DFT results

Calculations on oxygen vacancy (V_O) in amorphous indium gallium tin oxide with In:Ga:Sn = 1:1:1 (mean value over the sites) with HSE06 (remark: a learned potential made the glass; probably too shallow; leaves out levels buried in the valence band, so may be too shallow; some of its traps are shallow in r2SCAN, and may ionise in a larger cell) yield a filled Kohn-Sham defect level relative to the conduction band minimum, charge 0 of -1.28 eV.
Calculations on one H atom captured in an O vacancy in a-InGaSnO_x (In:Ga:Sn = 4:1:1) (mean value over the sites) with r2SCAN (remark: a learned potential made the glass; not checked against measurements; leaves out levels buried in the valence band, so may be too shallow; some of its traps are shallow in r2SCAN, and may ionise in a larger cell) yield a filled Kohn-Sham defect level relative to the conduction band minimum, charge -1 of -0.15 eV.
With HISS, we obtain for an O vacancy in amorphous In-La oxide (In:La = 5:1) (mean over sites) (remark: a learned potential made the glass; leaves out levels buried in the valence band, so may be too shallow; some of its traps are shallow in r2SCAN, and may ionise in a larger cell) a filled Kohn-Sham defect level relative to the conduction band minimum, charge 0 of -1.44 eV.
With HSE06, we obtain for an O vacancy in amorphous In-Ga-Sn-Zn oxide (In:Ga:Sn:Zn = 2:1:1:2) (averaged over 3 O sites, each coordinated by 2 In, 1 Ga and 1 Zn) (remark: a learned potential made the glass; probably too shallow; leaves out levels buried in the valence band; some of its traps are shallow in r2SCAN, and may ionise in a larger cell) a filled Kohn-Sham defect level relative to the conduction band minimum, charge 0 of -0.98 eV.